Computed values

r²SCAN+rVV10 gives the reaction C5H14NSi* → CH2* + C4H12NSi* at a full inhibitor layer of (dimethylamino)trimethylsilane (bound by SiMe3(NMe2) → SiC5H14N* + ½ H2; 2.0 per nm²) on bare W(110) (1.48 nm² cell) a qB(reacting W, TS) from Bader charge analysis of 0.28 e, a qB(reacting Si, TS) from Bader charge analysis of 2.54 e, a qB(reacting C, TS) from Bader charge analysis of -1.14 e and a qB(reacting N, TS) from Bader charge analysis of -1.45 e.